Computed values

hexagonal tantalum diboride; r²SCAN+rVV10; ΔE_f -0.70 eV atom⁻¹ [experimental value: formation enthalpy -209.2 kJ/mol (hexagonal, 298 K)]
Y₃Cu₄Si₄ (Immm, orthorhombic); r²SCAN; ΔE_f -0.68 eV atom⁻¹
rhombohedral diantimony tritelluride; vdW-DF-cx; ΔE_f -0.12 eV atom⁻¹ [experimental value: formation enthalpy -56.5 kJ/mol (rhombohedral, 298 K)]
CsAgTe (Pmma, orthorhombic); r²SCAN+rVV10; ΔE_f -0.73 eV atom⁻¹
strontium lithium aluminum nitride (P-1, triclinic); r²SCAN; ΔE_f -1.37 eV atom⁻¹
YCu₂Ge₂ (I4/mmm, tetragonal); r²SCAN; ΔE_f -0.55 eV atom⁻¹
triclinic CaGe₂O₅; r²SCAN+rVV10; ΔE_f -2.35 eV atom⁻¹
MgHgZn₂S₄ (I-42m, tetragonal); r²SCAN; ΔE_f -0.94 eV atom⁻¹
Hf₂GaSb₃ (P-4m2, tetragonal); r²SCAN+rVV10; ΔE_f -0.54 eV atom⁻¹
Tl₂₄SrZn₇Cl₄₀ (I-4m2, tetragonal); HSEsol; ΔE_f -1.18 eV atom⁻¹
Mn₃CrSe₆ (R-3, rhombohedral); r²SCAN+rVV10; ΔE_f -0.77 eV atom⁻¹
CaAs2O6 (P-31m); r²SCAN; ΔE_f -1.93 eV atom⁻¹
Hf₄PbC₃ (P6₃/mmc, hexagonal); r²SCAN; ΔE_f -0.93 eV atom⁻¹
Hf2CN (R-3m); OFR2; ΔE_f -1.53 eV atom⁻¹
germanium disulphide (P2₁/c, monoclinic); r²SCAN+rVV10; ΔE_f -0.39 eV atom⁻¹ [experimental value: GeS2 (phase not stated): formation enthalpy -125.4 kJ/mol (298 K)]
In4GeSb2Te (I-42m); r²SCAN+rVV10; ΔE_f -0.20 eV atom⁻¹